DFT (PBEsol) predicts that PdAu2Zn2 (R-3m) (-1% biaxial strain in the (0001) plane) has a frequency of the lowest Γ-point optical mode (negative values denote imaginary frequencies) of 100.1 cm⁻¹.
DFT (PBEsol) gives the Ca-La-In compound CaLa2In (P4/mmm, no. 123) a frequency of the lowest Γ-point optical mode (negative values denote imaginary frequencies) of 70.01 cm⁻¹.
DFT (PBEsol) gives the Ta-Pd-Al compound TaPd2Al (P4/mmm, no. 123) ((001) in-plane biaxial strain of +1%) a frequency of the lowest Γ-point optical mode (negative values denote imaginary frequencies) of 117.3 cm⁻¹.
r2SCAN meta-GGA gives Rb2Na2ZrS3Se (P1, no. 1) (cell parameters taken from Cs2Na2ZrS3Se) a frequency of the lowest Γ-point optical mode (negative values denote imaginary frequencies) of 37.59 cm⁻¹, a direction-averaged optical dielectric constant of 2.861 and an isotropically averaged refractive index n(λ → ∞) of 1.692.
SevenNet-l3i5 (machine-learned potential) gives LaYRu2Ge2Si4 (Amm2, no. 38) a frequency of the lowest Γ-point optical mode (negative values denote imaginary frequencies) of 49.05 cm⁻¹.
r2SCAN meta-GGA predicts that the Mo-Ru-Ag-Al compound Mo2Ru4AgAl (R-3m, no. 166) (-2.4% strain applied along the [0001] axis) has a frequency of the lowest Γ-point optical mode (negative values denote imaginary frequencies) of 121.2 cm⁻¹.
DFT (PBEsol) predicts that Sn7Se5Te2 (R-3m, no. 166) has a frequency of the lowest Γ-point optical mode (negative values denote imaginary frequencies) of 24.92 cm⁻¹.
HSE06 hybrid DFT gives the Zr-Mo-Ru compound Zr2MoRu (Fm-3m, no. 225) a frequency of the lowest Γ-point optical mode (negative values denote imaginary frequencies) of 138.3 cm⁻¹.
r2SCAN meta-GGA gives ZnSiO3 (Amm2) a frequency of the lowest Γ-point optical mode (negative values denote imaginary frequencies) of 77.30 cm⁻¹, a mean phonon thermal conductivity κph at a temperature of 300 K of 9.513 W/(m K) and a mean phonon thermal conductivity κph at 300 K, excluding phonon-isotope scattering of 9.622 W/(m K).
r2SCAN meta-GGA predicts that the lanthanum lutetium silver sulfide LaLu4AgS8 (R3m, no. 160) has a frequency of the lowest Γ-point optical mode (negative values denote imaginary frequencies) of 43.76 cm⁻¹.
HSE06+D3(BJ) predicts that PtI2Br2 (P2/m, no. 10) has a frequency of the lowest Γ-point optical mode (negative values denote imaginary frequencies) of 35.72 cm⁻¹.
DFT (PBEsol) predicts that the zirconium cobalt phosphide ZrCo2P2 (P-3m1, no. 164) (+3% [11-20] uniaxial strain, lateral dimensions fixed) has a frequency of the lowest Γ-point optical mode (negative values denote imaginary frequencies) of 160.4 cm⁻¹.